DFT results

cubic zinc(II) sulfide, sodium–sodium complex (NaZn–NaZn), charge 0, atom: Na with 4 S at 2.60 to 2.73 Å, part of the defect / PBEsol ΔSCF on r2SCAN geometries (remark: such values missed their lab check, which had only other elements) / Na 1s binding energy minus that of sodium substituting for zinc in charge state -1 1.34 eV
antiferrodistortive strontium titanium oxide, sodium–hydrogen complex (Na_Sr–H_i), charge 0, atom: Na with 1 H at 2.21 Å, 10 O at 2.41 to 3.05 Å and 2 Ti at 3.05 to 3.07 Å, part of the defect / r2SCAN ΔSCF (remark: such values missed their lab check, which had only other elements) / Na 1s binding energy minus that of sodium substituting for strontium in charge state -1 -0.14 eV / initial-state contribution to the Na 1s core-level shift relative to substitutional Na on the Sr site in charge state -1 0.03 eV / final-state relaxation contribution to the Na 1s BE shift (reference: Na on the Sr sublattice at charge -1) -0.17 eV